Compound	Symmetry	Case	Method	Remark	Result
HfNbTi2Si4	Pmm2, #25	at 12 GPa	DFT-PBE	-	cell parameter a 3.588 Å; b 7.525 Å; c-axis length 4.302 Å; density ρ 6.854 g/cm3; mean NN distance 2.588 Å; min. Ti–1NN distance 2.578 Å
NaLiIr2O4	P2/m	+2.4% biaxial strain in the (010) plane	GW (G₀W₀@PBE)	-	calculated direct gap Eg,dir 2.511 eV
ScCu2	I4/mmm, #139	-	RPBE	-	calculated energy gap 0.00 eV
Co3GeSi2	Cmmm	-	vdW-DF	doubtful: it includes the strain energy of another functional's geometry	ΔEf 0.02 eV atom⁻¹
ScB3P4	Amm2	-	DFT-r2SCAN	doubtful: it includes the strain energy of another functional's geometry	ΔEf 0.19 eV atom⁻¹
VTa2NbO8	Imm2, #44	-	DFT-PBEsol	-	ΔEf -2.66 eV atom⁻¹
Hf2TiMoSi2	P21/m, #11	-	WC	-	density of electronic states g(E) within roughly 0.4 eV on either side of the Fermi level 0.592 states/eV per atom; near-EF spin polarization -10.39 %; maximum local spin moment 0.397 μB
B3PAsSb	P3m1, #156	-	DFT-PBE	without LO-TO splitting	highest Γ-point phonon frequency 761 1/cm